Simulation summary

NiCs2P2 (Cmcm) by r2SCAN+rVV10 → total magnetic moment per atom 0.0 μ_B/atom
Sn3In5 (Pmma) by r2SCAN → total magnetic moment per atom 0.0 μ_B/atom
ZrCl2F (Cmcm) by r2SCAN+rVV10 → total magnetic moment per atom 0.0 μ_B/atom
C15 Pd2Sr by PBEsol → total magnetic moment per atom 0.0 μ_B/atom
niobium oxydibromide (NbOBr2) (P-1) by rev-vdW-DF2 → total magnetic moment per atom 0.0 μ_B/atom
CsCl-type AlSc by r2SCAN+rVV10 → total magnetic moment per atom 0.0 μ_B/atom
LiPo (P-6m2) by r2SCAN+rVV10 → total magnetic moment per atom 0.0 μ_B/atom
LuPd2Au (I-4m2) by r2SCAN → total magnetic moment per atom 0.0 μ_B/atom
SnCuHoCl6 (R3) by PBEsol (remark: 4f moments left out) → total magnetic moment per atom 0.0 μ_B/atom
PbCa3H4 (P4/mmm) by r2SCAN → total magnetic moment per atom 0.0 μ_B/atom
potassium hexahydridoplatinate(IV) (K2PtH6) (Fm-3m) by r2SCAN+rVV10 → total magnetic moment per atom 0.0 μ_B/atom
hydrogen iodide (HI) (Cmc21) by r2SCAN+D4 → total magnetic moment per atom 0.0 μ_B/atom
Sr7ClF13 (P3) by r2SCAN → total magnetic moment per atom 0.0 μ_B/atom
SmO2H (R-3m) by r2SCAN (remark: 4f moments left out) → total magnetic moment per atom 0.0 μ_B/atom
tetragonal Mo2B (I4/mcm) by r2SCAN → total magnetic moment per atom 0.0 μ_B/atom
scandium sesquitelluride (Sc2Te3) (R-3c) by HSE06 → total magnetic moment per atom 0.0 μ_B/atom